At the HSE06-D3(BJ)//r²SCAN+rVV10 level, the etch step (*O)2SiF2 + Cl2(g) → (*O)SiClF2 + *OCl (Cl2 breaking the Si-O back bond; once the site has reacted with 1 HF) on SiO₂(101) (α-cristobalite, 4.9 F/nm²) (periodic slab with a lateral area of 1.63 nm²) (remark: r2SCAN+rVV10 missed its lab check on barriers; a higher saddle may lie on the way; a lower path may exist) shows an activation energy from the adsorbed state of 2.99 eV, a transition state energy ETS referenced to the free reactants of 2.72 eV, an Ea,rev of 1.61 eV and an overall Ea (max. rise from any state to a later state) of 2.99 eV.

According to r²SCAN+rVV10, the etch step (*Si)2(*SiH)Si(OCH3) + HCl(g) → (*Si)2SiCl(OCH3) + *SiH2 (HCl breaking the Si-Si dimer bond) on Si(100)-(2×1), with one H on each dimer atom (1.18 nm² cell) (remark: this method missed its lab check on barriers) has an activation energy from the adsorbed state of 1.31 eV, a transition state energy ETS referenced to the free reactants of 0.94 eV and an Ea,rev of 1.96 eV.

According to r²SCAN+rVV10, the etch step (*N)2Si(OH)2 + H2O(g) → (*N)Si(OH)3 + *NH (H2O breaking the Si-N back bond; once the site has reacted with 1 H2O; the site also has a dative bond to *NH2) on β-Si₃N₄(0001) surface with 6.0 OH groups and 6.0 NH groups per nm² (periodic slab with a lateral area of 1.50 nm²) (remark: this method missed its lab check on barriers; a higher saddle may lie on the way; includes the relief of any strain from the step before; the surface is metastable, as it has a lower form) has an activation energy from the adsorbed state of 1.19 eV and a transition state energy ETS referenced to the free reactants of 0.43 eV.

At the r²SCAN+rVV10 level, the etch step (*Ge)2GeBr2 + HCl(g) → (*Ge)GeBr2Cl + *GeH (HCl breaking the Ge-Ge back bond; once the site has reacted with 1 Br2) on (2×1) Ge(100) with one bromine atom chemisorbed on each atom of the surface dimers (periodic slab with a lateral area of 1.28 nm²) (remark: this method missed its lab check on barriers; includes the strain of a crowded layer; one ligand starts as a bridge to another atom; other bonds change too) shows an activation barrier from an intermediate of 1.26 eV, a transition state energy ETS referenced to the free reactants of 0.97 eV, an Ea,rev of 1.25 eV and an overall Ea (max. rise from any state to a later state) of 1.26 eV.

According to r²SCAN+rVV10, the reaction B(C2H5)3(g) → B(C2H5)2* + C2H5* (dissociative adsorption; B(C2H5)2 goes to the N atom and C2H5 to the Ga atom) at two bonded surface atoms (bare Ga and bare N) on clean GaN(112̄0) slab (periodic cell with a 1.14 nm² cross section) (remark: this method missed its lab check on barriers) has an activation energy from the adsorbed state of 0.45 eV, a transition state energy ETS referenced to the non-interacting reactants of -1.39 eV, an Ea,rev of 1.09 eV and an overall reaction barrier, taken as the largest uphill energy difference from any earlier to any later state of 0.45 eV.

At the RPBE//r²SCAN+rVV10 level, the reaction PH2C(CH3)3(g) → PHC(CH3)3* + H* (dissociative adsorption) at two atoms of one trimer (bare As and bare As) on (111)B-oriented InAs with a clean 2×2 surface (1.92 nm² slab cell) (remark: r2SCAN+rVV10 missed its lab check on barriers; a lower path may exist) shows an activation energy from the adsorbed state of 1.45 eV, a relative energy of the transition state (zero = separated reactants) of 1.68 eV, an Ea,rev of 1.12 eV and an energetic span of the reaction path (largest rise from any state to a later one) of 1.68 eV.

At the rev-vdW-DF2//r²SCAN+rVV10 level, the reaction OH* + EtOH → OEt* + H2O (surface group's replacement) on hydroxylated monoclinic HfO₂(1̄11), with 2.3 terminal OH and 2.3 bridging OH per nm² (periodic cell with a 1.31 nm² cross section) (remark: not checked against measurements; the barrier may be largely the molecule's release from another site; the saddle covers only part of the step) shows an activation energy from the adsorbed state of 0.37 eV, a transition state energy ETS referenced to the non-interacting reactants of -0.98 eV, a reverse barrier height measured from the adsorbed product state of 0.08 eV and an overall Ea (max. rise from any state to a later state, incl. desorption) of 1.29 eV.

According to r²SCAN+rVV10, the etch step H(g) → H (on the site's neighbour Si), with the surface's Si-Si parted (the first reaction of H• near the Ge-Si back bond of (*Ge)(*Si)(*SiCl)GeCl) on Si0.5Ge0.5(100)-(2×1), with one Cl on each dimer atom (near the site: one Si that starts bonded to Si at 2.35, Si at 2.37, Si at 2.38 and Ge at 2.41 Å, 1.22 nm² cell) (remark: this method missed its lab check on barriers; another bond may react more easily; one random arrangement of the alloy; semilocal DFT tends to lower or remove radicals' barriers; the saddle may be that of another motion) has an activation energy from the adsorbed state of 0.02 eV, a transition state energy ETS referenced to the free reactants of -0.05 eV, an Ea,rev of 0.99 eV and an overall Ea (max. rise from any state to a later state) of 0.02 eV.